Q: What does PBEsol give for S_Al at the Al-terminated θ-CuAl₂(001)/TiN(001) coincidence interface (one solute atom per 0.72 nm², matched at 1:4 surface cells, rotated by 0°, TiN strained by 0.3% and 0.3%) (remark: the same calculation in r2SCAN missed its lab check; an idealized interface, with no sites tried inside the TiN)?
A: The Rice-Wang change in work of separation per solute atom, solute on the TiN fracture surface (negative if embrittling) is 0.13 eV.

Task: estimate the r²SCAN result for Pb solute atom at the Σ9 (114) symmetric tilt grain boundary about the [11̄0] axis in body-centred cubic Mo (one solute atom per 0.84 nm²) (remark: only its sign was checked against measurements).
Answer: Rice-Wang ΔW_sep per solute, most favorable free-surface site on either side of the fracture (< 0 embrittling) -2.29 eV and segregation-induced change in ideal work of fracture per unit area, solute at its most stable site on either fracture surface -0.44 J m-2

Q: What does RPBE give for Al-site Ni at the coincidence interface of Al₃Sc(111) on O-terminated α-quartz SiO₂(0001) (one solute atom per 0.87 nm², matched at 3:4 surface cells, rotated by 30°, SiO2 strained by 1.7% and 1.7%) (remark: the same calculation in r2SCAN missed its lab check; an idealized interface, with no sites tried inside the SiO2; the partner has distorted; a lower structure may exist; the conductor would break within itself first; the fracture surfaces are metastable; the bare oxygen-rich face may have a lower form)?
A: The Rice-Wang change in work of separation per solute atom, solute on the Al₃Sc fracture surface (negative if embrittling) is 1.13 eV.

Task: estimate the r²SCAN result for Zn at the coincidence interface of Mo(110) with TiN(001) (one solute atom per 0.84 nm², matched at 12:10 surface cells, rotated by 26.2°, TiN strained by -1.9% and -4.1%) (remark: this method missed its lab check; an idealized interface, with no sites tried inside the TiN; the fracture surfaces are metastable).
Answer: Rice-Wang change in work of separation per solute atom, solute on the TiN fracture surface (negative if embrittling) 1.38 eV and change in interfacial work of separation ΔW_sep per area, solute on the TiN side after fracture 0.26 J m-2